Calculated properties

Zn₂SnGeN₄ [I4̄, No. 82], +0.5% strain applied along the [001] axis by DFT (PBEsol) => calculated direct band gap 0.740 eV
ZnS [P3m1], -1% biaxial strain in the (11-20) plane by r2SCAN meta-GGA => ε_s 8 [expt.: unstrained ZnS (cubic, F-43m): static permittivity = 8.2 (single crystal, free (constant stress))]
Co₄AlIn₂Ge [Pmmm, No. 47], (001) biaxial strain, ε = +1.5% by r2SCAN meta-GGA => total magnetic moment per atom 0.4 μ_B/atom
α-cobalt [P6₃/mmc, No. 194], applied [11̄00]–[0001] shear of +3% by DFT (PBEsol) => wavenumber of the lowest-lying optical phonon at the Brillouin zone centre (negative if imaginary) 157.4 1/cm
Ca3SeC3 [P-6m2], -1% biaxial strain in the (0001) plane by PET-MAD-S 1.6+D3(BJ) (machine-learned potential) => atomic volume 18 A^3/atom
SnGe₃Si₆ [R3m, No. 160], +2.4% equibiaxial strain in (0001), other strain components zero by mTASK => calculated direct band gap 0.751 eV
Hf₂TiSiC₄ [P3m1, No. 156] by HLE17 => calculated VBM–CBM gap 1.2 eV
MgB₂C₂ [Pnnm, No. 58] by r2SCAN meta-GGA (remark: without LO-TO splitting) => top zone-centre optical mode 1165 1/cm
MgPb₂SnTe₄ [C2/m, No. 12], at a pressure of 3 GPa by HSE06 hybrid DFT => calculated VBM–CBM gap 0.5 eV
MgY₂Se₄ [R3̄m, No. 166] by PET-OMAD-S+D3(BJ) (machine-learned potential) (remark: without LO-TO splitting) => top zone-centre optical mode 269 1/cm
Mg₃Zn₄Se₇ [R3m, No. 160] by r2SCAN meta-GGA => formation enthalpy -1.1 eV/atom
TaRuAs [F4̄3m, No. 216], (111) biaxial strain, ε = -1.5% by DFT (PBEsol) => calculated VBM–CBM gap 0.5 eV
HfNb₂Se₅Te [Cm, No. 8] by optB86b-vdW => N(E) within ~0.2 eV of E_F 0.588 states/eV per atom
Zn₄As₂IBr [I4̄, No. 82] by DFT-LDA => calculated direct band gap 1.126 eV
HZO (HfZrO₄) [P4̄m2, No. 115], at a pressure of 2.5 GPa by r2SCAN meta-GGA => wavenumber of the lowest-lying optical phonon at the Brillouin zone centre (negative if imaginary) 96.44 1/cm, mean phonon thermal conductivity κ_ph at a temperature of 300 K 4.588 W/mK, lattice contribution to the thermal conductivity normal to the c axis at 300 K 5.005 W/mK, κ_ph ∥ c at 300 K 3.754 W/mK, average κ_L at 300 K (isotopically pure) 4.595 W/mK
La₂Y₂O₄TeSe [Amm2, No. 38], (001) biaxial strain, ε = -1% by GAM => ⟨ε_∞⟩ 6.997, n_∞ (orientational average) 2.645